{"compound": "aqueous Si(GeH₃)(SiH₃)(OH)-GeH₃ + OH⁻ reaction (Si–Ge cleavage, SiGe cluster model)", "system": "microsolvated by 3 extra waters, 1 mol/L etchant, direct reaction without forming an adduct, not the most favorable path found", "method": "r2SCAN-D4/SMD//B3LYP-D4", "remark": "this method missed its lab check; ωB97M-V's barriers for Ge and SiGe are far above those from measured etch rates", "overall free-energy barrier ΔG‡ (25 °C, largest climb from the reactants or any earlier minimum) [kJ mol⁻¹]": 61.2}
{"compound": "Si–F cleavage reaction of Si(OH)₃-F with OH⁻ in water", "system": "1 explicit waters beyond the reactants, c(etchant) = 1 mol/L, associative", "method": "r2SCAN-D4/SMD//B3LYP-D4", "remark": "this method missed its lab check; with so few waters the barrier may be far off", "overall free-energy barrier ΔG‡ (25 °C, largest climb from the reactants or any earlier minimum) [kJ mol⁻¹]": 43.8, "log10 of the per-bond transition state theory rate in s⁻¹ at 25 °C in 1 M etchant": 5.1}
{"compound": "the aqueous oxidation of the Ge-Si bond of GeH3-SiH3 (a cluster model of SiGe) by H2O2 with HF", "system": "3 further explicit waters, etchant at 1 mol/L, its parts already together, an alternative to the lowest path found, one-step oxidation", "method": "ωB97M-V/SMD//B3LYP-D4", "remark": "this method missed its lab check; ωB97M-V's barriers for Ge and SiGe are far above those from measured etch rates", "overall free-energy barrier ΔG‡ (25 °C, largest climb from the reactants or any earlier minimum) [kJ mol⁻¹]": 131.0}
{"compound": "wet-etch reaction in which aqueous NH₂O⁻ breaks the Si-Si bond of silicon modeled as a SiH(SiH₃)(OH)-SiH₃ cluster", "system": "1 M etchant, 3 more waters treated explicitly, associative channel", "method": "LC-ωPBE-D3(BJ)/SMD//B3LYP-D4", "remark": "this method missed its lab check", "overall free-energy barrier ΔG‡ (25 °C, largest climb from the reactants or any earlier minimum) [kJ mol⁻¹]": 47.2, "log10 of the per-bond transition state theory rate in s⁻¹ at 25 °C in 1 M etchant": 4.5}
{"compound": "the aqueous cleavage of the Ga-N bond of Ga(NH2)2(NH3)-NHGa(NH2)2(NH3) (a cluster model of GaN) by HF with H3O⁺", "system": "3 further explicit waters, etchant at 1 mol/L, its parts already together, a path on which the metal first binds the new group", "method": "ωB97M-V/SMD//B3LYP-D4", "remark": "this method missed its lab check; the metal has fewer neighbors than in many solids, so may react far more easily than its film; the metal may hold too few waters; ωB97M-V's barriers on metals are below measured ones; forms with a further bridge, which can be much lower, were left out", "overall free-energy barrier ΔG‡ (25 °C, largest climb from the reactants or any earlier minimum) [kJ mol⁻¹]": 67.0, "log10 of the reaction rate per bond in 1/s from the Eyring equation at 25 °C with the preassociated etchant complex at 1 M": 1.0}
{"compound": "aqueous cleavage of the Al-O bond of Al(OH)2(H2O)-OSi(OH)3 (a cluster model of a silicate of Al) by water (helped by NH3)", "system": "with 3 extra water molecules treated explicitly, 1 mol L⁻¹ etchant, via hydrolysis", "method": "ωB97M-V/SMD//B3LYP-D4", "remark": "this method missed its lab check; the metal has fewer neighbors than in many solids, so may react far more easily than its film; the metal may hold too few waters; ωB97M-V's barriers on metals are below measured ones; forms with a further bridge, which can be much lower, were left out", "overall free-energy barrier ΔG‡ (25 °C, largest climb from the reactants or any earlier minimum) [kJ mol⁻¹]": 69.9, "log10 of the per-bond transition state theory rate in s⁻¹ at 25 °C in 1 M etchant": 0.6}
{"compound": "the aqueous cleavage of the Si-Si bond of Si(SiH3)(OH)2-SiH3 (a cluster model of silicon) by F⁻", "system": "6 further explicit waters, etchant at 1 mol/L, associative path", "method": "ωB97M-V/C-PCM//B3LYP-D4", "remark": "this method missed its lab check", "overall free-energy barrier ΔG‡ (25 °C, largest climb from the reactants or any earlier minimum) [kJ mol⁻¹]": 31.5, "log10 of the per-bond transition state theory rate in s⁻¹ at 25 °C in 1 M etchant": 7.3}
{"compound": "aqueous-phase hydrolysis of the Si-O linkage by H₃O⁺ in the SiH₂(GeH₃)-OH cluster representing SiGe", "system": "1 M etchant, 3 more waters treated explicitly, associative channel", "method": "LC-ωPBE-D3(BJ)/SMD//B3LYP-D4", "remark": "this method missed its lab check; probably too high, as the hydronium must stay beside the bond", "overall free-energy barrier ΔG‡ (25 °C, largest climb from the reactants or any earlier minimum) [kJ mol⁻¹]": 50.1, "log10 of the per-bond transition state theory rate in s⁻¹ at 25 °C in 1 M etchant": 4.0}
{"compound": "the aqueous cleavage of the Si-C bond of Si(OH)3-CH3 (a cluster model of a low-k organosilicate) by HF", "system": "2 further explicit waters, etchant at 1 mol/L, a second alternative to the lowest path found, dissociative path", "method": "LC-ωPBE-D3(BJ)/SMD//B3LYP-D4", "remark": "this method missed its lab check; rough, as a constrained structure stands in for a saddle", "overall free-energy barrier ΔG‡ (25 °C, largest climb from the reactants or any earlier minimum) [kJ mol⁻¹]": 187.3}
{"compound": "aqueous oxidation of the Si-P bond of SiH2(OH)-PH2 (a cluster model of phosphorus-doped silicon) by H2O2 with NH3", "system": "stepwise oxidation mechanism, with 3 additional explicit waters, etchant as a preformed complex at 1 M", "method": "LC-ωPBE-D3(BJ)/SMD//B3LYP-D4", "remark": "this method missed its lab check", "overall free-energy barrier ΔG‡ (25 °C, largest climb from the reactants or any earlier minimum) [kJ mol⁻¹]": 73.5, "log10 of the reaction rate per bond in 1/s from the Eyring equation at 25 °C with the preassociated etchant complex at 1 M": -0.1}
{"compound": "Ge-Ge bond oxidation of GeH(GeH₃)₂-GeH₃ (germanium cluster model) by H₂O₂ with HCl in aqueous solution", "system": "+3 explicit H2O, [preassociated etchant] = 1 M, one-step oxidation", "method": "PBE0-D3(BJ)/SMD//B3LYP-D4", "remark": "this method missed its lab check; ωB97M-V's barriers for Ge and SiGe are far above those from measured etch rates", "overall free-energy barrier ΔG‡ (25 °C, largest climb from the reactants or any earlier minimum) [kJ mol⁻¹]": 131.9, "log10 of the reaction rate per bond in 1/s from the Eyring equation at 25 °C with the preassociated etchant complex at 1 M": -10.3}
{"compound": "the aqueous cleavage of the B-N bond of B(NH2)2-NHB(NH2)2 (a cluster model of boron nitride) by acid hydrolysis with H3O⁺", "system": "3 further explicit waters, etchant at 1 mol/L, associative path", "method": "ωB97M-V/SMD//B3LYP-D4", "remark": "this method missed its lab check; probably overstates the barrier, as another protonated group would leave first", "overall free-energy barrier ΔG‡ (25 °C, largest climb from the reactants or any earlier minimum) [kJ mol⁻¹]": 50.2, "log10 of the per-bond transition state theory rate in s⁻¹ at 25 °C in 1 M etchant": 4.0}
{"compound": "OH⁻-mediated Si–N bond breaking in the SiF₃-N(SiH₃)₂ cluster model of silicon nitride in water", "system": "6 additional explicit water molecules, 1 M etchant, associative pathway, not the lowest path found", "method": "r2SCAN-D4/SMD//B3LYP-D4", "remark": "this method missed its lab check; rough, as a constrained structure stands in for a saddle; ωB97M-V's Si-N barriers are far below those from measured etch rates", "overall free-energy barrier ΔG‡ (25 °C, largest climb from the reactants or any earlier minimum) [kJ mol⁻¹]": 69.0}
{"compound": "aqueous cleavage of the Si-C bond of Si(OH)2-CH2 in the ring Si(OH)2CH2(SiH2CH2) (a cluster model of SiC or SiCO) by acid hydrolysis with H3O⁺", "system": "3 additional explicit water molecules, 1 M etchant, direct pathway without adduct formation", "method": "LC-ωPBE-D3(BJ)/SMD//B3LYP-D4", "remark": "this method missed its lab check; probably too high, as the hydronium must stay beside the bond", "overall free-energy barrier ΔG‡ (25 °C, largest climb from the reactants or any earlier minimum) [kJ mol⁻¹]": 117.2, "log10 of the per-bond transition state theory rate in s⁻¹ at 25 °C in 1 M etchant": -7.7}
{"compound": "wet-etch reaction in which aqueous HF₂⁻ breaks the Si-Si bond of silicon modeled as a Si(SiH₃)F₂-SiH₃ cluster", "system": "4 additional explicit water molecules, 1 M etchant, associative pathway, not the lowest path found", "method": "r2SCAN-D4/SMD//B3LYP-D4", "remark": "this method missed its lab check; rough, as a constrained structure stands in for a saddle", "overall free-energy barrier ΔG‡ (25 °C, largest climb from the reactants or any earlier minimum) [kJ mol⁻¹]": 56.1}
{"compound": "aqueous MoO₂(OH)-OMoO₂OH + HF₂⁻ reaction (Mo–O cleavage, MoO₃ cluster model)", "system": "no extra explicit waters, [etchant] = 1 mol/L, route where the incoming group first coordinates the metal", "method": "ωB97M-V/SMD//B3LYP-D4", "remark": "this method missed its lab check; another path, with a much lower barrier, may be taken instead; the metal has fewer neighbors than in many solids, so may react far more easily than its film; the metal may hold too few waters; with so few waters the barrier may be far off; ωB97M-V's barriers on metals are below measured ones; forms with a further bridge, which can be much lower, were left out", "overall free-energy barrier ΔG‡ (25 °C, largest climb from the reactants or any earlier minimum) [kJ mol⁻¹]": 11.3, "log10 of the per-bond transition state theory rate in s⁻¹ at 25 °C in 1 M etchant": 10.8}
{"compound": "reaction of the SiGe model cluster GeH(SiH₃)(OH)-SiH₃ with HF₂⁻ and NH₄⁺ in water that breaks the Ge–Si bond", "system": "with 3 extra waters treated explicitly, 1 mol L⁻¹ preassembled etchant, direct pathway involving no adduct", "method": "r2SCAN-D4/SMD//B3LYP-D4", "remark": "this method missed its lab check; ωB97M-V's barriers for Ge and SiGe are far above those from measured etch rates", "overall free-energy barrier ΔG‡ (25 °C, largest climb from the reactants or any earlier minimum) [kJ mol⁻¹]": 133.4, "log10 of the reaction rate per bond in 1/s from the Eyring equation at 25 °C with the preassociated etchant complex at 1 M": -10.6}
{"compound": "wet-etch reaction in which aqueous OH⁻ breaks the Si-Si bond of silicon modeled as a SiH₂(SiH₃)-SiH₃ cluster", "system": "1 M etchant, 2 more waters treated explicitly, associative channel", "method": "LC-ωPBE-D3(BJ)/SMD//B3LYP-D4", "remark": "this method missed its lab check", "overall free-energy barrier ΔG‡ (25 °C, largest climb from the reactants or any earlier minimum) [kJ mol⁻¹]": 54.4, "log10 of the per-bond transition state theory rate in s⁻¹ at 25 °C in 1 M etchant": 3.3}
{"compound": "breaking by F⁻ in the presence of NH₄⁺, in water, of the Si-Si bond of an edge SiF₂-Si on a ten-atom silicon cage capped with H (a (100)-face cluster model of silicon)", "system": "3 extra explicit H2O, [preassociated etchant] = 1 M, associative mechanism", "method": "PBE0-D3(BJ)/SMD//B3LYP-D4", "remark": "this method missed its lab check", "overall free-energy barrier ΔG‡ (25 °C, largest climb from the reactants or any earlier minimum) [kJ mol⁻¹]": 50.2, "log10 of the reaction rate per bond in 1/s from the Eyring equation at 25 °C with the preassociated etchant complex at 1 M": 4.0}
{"compound": "H₃O⁺-mediated hydrolysis of the Si–O bond of Si(OH)₂F-OH in water", "system": "1 M etchant, 3 more waters treated explicitly, associative channel", "method": "ωB97M-V/SMD//B3LYP-D4", "remark": "this method missed its lab check; probably too high, as the hydronium must stay beside the bond", "overall free-energy barrier ΔG‡ (25 °C, largest climb from the reactants or any earlier minimum) [kJ mol⁻¹]": 62.3, "log10 of the per-bond transition state theory rate in s⁻¹ at 25 °C in 1 M etchant": 1.9, "Eyring log(k2/M⁻¹ s⁻¹) per bond at 25 °C and infinite dilution": 1.9}
{"compound": "oxidation of the Si–H bond in the silicon cluster model Si(SiH₃)₃–H by HO₂⁻ in aqueous solution", "system": "etchant 1 mol dm⁻³, 1 additional explicit solvent water, stepwise oxidation", "method": "ωB97M-V/C-PCM//B3LYP-D4", "remark": "this method missed its lab check; probably too high, as this functional overestimates saddles with a long O-O bond; with so few waters the barrier may be far off", "overall free-energy barrier ΔG‡ (25 °C, largest climb from the reactants or any earlier minimum) [kJ mol⁻¹]": 74.1, "log10 of the per-bond transition state theory rate in s⁻¹ at 25 °C in 1 M etchant": -0.2}
{"compound": "aqueous cleavage of the Al-N bond of Al(OH)₂(H₂O)-NHAl(OH)₂(H₂O) (a cluster model of AlN) by H₂O₂ (keeping its O-O bond)", "system": "pathway with the entering group first bound to the metal, at 1 M etchant with 3 more explicit waters", "method": "LC-ωPBE-D3(BJ)/SMD//B3LYP-D4", "remark": "this method missed its lab check; the metal has fewer neighbors than in many solids, so may react far more easily than its film; the metal may hold too few waters; ωB97M-V's barriers on metals are below measured ones; forms with a further bridge, which can be much lower, were left out", "overall free-energy barrier ΔG‡ (25 °C, largest climb from the reactants or any earlier minimum) [kJ mol⁻¹]": 73.9, "log10 of the per-bond transition state theory rate in s⁻¹ at 25 °C in 1 M etchant": -0.2}
{"compound": "B(OH)₂-OSi(OH)₃ + OH⁻ reaction in water (B–O cleavage, borosilicate glass cluster model)", "system": "1 M etchant, 4 more waters treated explicitly, associative channel", "method": "ωB97M-V/SMD//B3LYP-D4", "remark": "this method missed its lab check", "overall free-energy barrier ΔG‡ (25 °C, largest climb from the reactants or any earlier minimum) [kJ mol⁻¹]": 40.8, "log10 of the per-bond transition state theory rate in s⁻¹ at 25 °C in 1 M etchant": 5.7}
{"compound": "oxidation of the Si-Si bond in the silicon cluster model SiH(OH)₂-SiH₃ by H₂O₂ in aqueous solution", "system": "3 further explicit waters, etchant at 1 mol/L, a second alternative to the lowest path found, multistep oxidation", "method": "DLPNO-CCSD(T)/CBS//B3LYP-D4 plus ωB97M-V/SMD solvation", "remark": "this method missed its lab check", "overall free-energy barrier ΔG‡ (25 °C, largest climb from the reactants or any earlier minimum) [kJ mol⁻¹]": 99.3}
{"compound": "the aqueous cleavage of the Ge-O bond of Ge(OH)3-OSiH3 (a cluster model of SiGe's oxide) by F⁻", "system": "4 further explicit waters, etchant at 1 mol/L, associative path", "method": "LC-ωPBE-D3(BJ)/SMD//B3LYP-D4", "remark": "this method missed its lab check", "overall free-energy barrier ΔG‡ (25 °C, largest climb from the reactants or any earlier minimum) [kJ mol⁻¹]": 61.6, "log10 of the per-bond transition state theory rate in s⁻¹ at 25 °C in 1 M etchant": 2.0}
{"compound": "aqueous Cd-Se scission with H₃PO₄ as the etching species (Cd(OH)(H₂O)₂-SeH cluster for CdSe)", "system": "+3 explicit H₂O, c(etchant) = 1 mol/L, metal first coordinates the entering group, alternative to the most favorable path found", "method": "LC-ωPBE-D3(BJ)/SMD//B3LYP-D4", "remark": "this method missed its lab check; the metal has fewer neighbors than in many solids, so may react far more easily than its film; the metal may hold too few waters; ωB97M-V's barriers on metals are below measured ones", "overall free-energy barrier ΔG‡ (25 °C, largest climb from the reactants or any earlier minimum) [kJ mol⁻¹]": 50.2}
{"compound": "aqueous-phase hydrolysis of the Si-C linkage by H₃O⁺ in the Si(OH)₃-CH₃ cluster representing a low-κ organosilicate dielectric", "system": "1 further explicit water, etchant at 1 mol/L, an alternative to the lowest path found, direct path with no adduct", "method": "DLPNO-CCSD(T)/CBS//B3LYP-D4 plus ωB97M-V/SMD solvation", "remark": "this method missed its lab check; with so few waters the barrier may be far off", "overall free-energy barrier ΔG‡ (25 °C, largest climb from the reactants or any earlier minimum) [kJ mol⁻¹]": 173.0}
{"compound": "the aqueous cleavage of the Si-N bond of SiCl(OH)2-NHSiH3 (a cluster model of nitride with leftover Cl) by HO2⁻ (keeping its O-O bond)", "system": "3 further explicit waters, etchant at 1 mol/L, associative path", "method": "LC-ωPBE-D3(BJ)/SMD//B3LYP-D4", "remark": "this method missed its lab check; ωB97M-V's Si-N barriers are far below those from measured etch rates", "overall free-energy barrier ΔG‡ (25 °C, largest climb from the reactants or any earlier minimum) [kJ mol⁻¹]": 54.4, "log10 of the per-bond transition state theory rate in s⁻¹ at 25 °C in 1 M etchant": 3.3}
{"compound": "the aqueous cleavage of the Ge-Si bond of GeH2(SiH3)-SiH3 (a cluster model of SiGe) by HF2⁻", "system": "1 further explicit water, etchant at 1 mol/L, direct path with no adduct", "method": "ωB97M-V/C-PCM//B3LYP-D4", "remark": "this method missed its lab check; with so few waters the barrier may be far off; ωB97M-V's barriers for Ge and SiGe are far above those from measured etch rates", "overall free-energy barrier ΔG‡ (25 °C, largest climb from the reactants or any earlier minimum) [kJ mol⁻¹]": 159.7, "log10 of the per-bond transition state theory rate in s⁻¹ at 25 °C in 1 M etchant": -15.2}
{"compound": "Si–Ge oxidation by HO₂⁻(aq) in SiGe modeled as the Si(OH)₃-Ge(SiH₃)₃ cluster", "system": "stepwise oxidative pathway, 1 M etchant, 3 added explicit waters", "method": "ωB97M-V/SMD//B3LYP-D4", "remark": "this method missed its lab check; another path, with a much lower barrier, may be taken instead; ωB97M-V's barriers for Ge and SiGe are far above those from measured etch rates", "overall free-energy barrier ΔG‡ (25 °C, largest climb from the reactants or any earlier minimum) [kJ mol⁻¹]": 47.0, "log10 of the per-bond transition state theory rate in s⁻¹ at 25 °C in 1 M etchant": 4.6}
{"compound": "peracetic acid oxidation of the Si-H bond of SiH(OH)₂-H in water", "system": "stepwise oxidative pathway, 1 M etchant, 3 added explicit waters", "method": "ωB97M-V/SMD//B3LYP-D4", "remark": "this method missed its lab check", "overall free-energy barrier ΔG‡ (25 °C, largest climb from the reactants or any earlier minimum) [kJ mol⁻¹]": 99.5, "log10 of the per-bond transition state theory rate in s⁻¹ at 25 °C in 1 M etchant": -4.6, "Eyring log(k2/M⁻¹ s⁻¹) per bond at 25 °C and infinite dilution": -4.6}
{"compound": "oxidation of the Si-Ge bond in the SiGe cluster model Si(GeH₃)(SiH₃)(OH)-GeH₃ by aqueous peracetic acid", "system": "+3 explicit H2O, 1 M etchant, 1-step oxidation, alternative to the lowest route found", "method": "PBE0-D3(BJ)/SMD//B3LYP-D4", "remark": "this method missed its lab check; a structure keeps a stray imaginary mode; ωB97M-V's barriers for Ge and SiGe are far above those from measured etch rates", "overall free-energy barrier ΔG‡ (25 °C, largest climb from the reactants or any earlier minimum) [kJ mol⁻¹]": 82.3}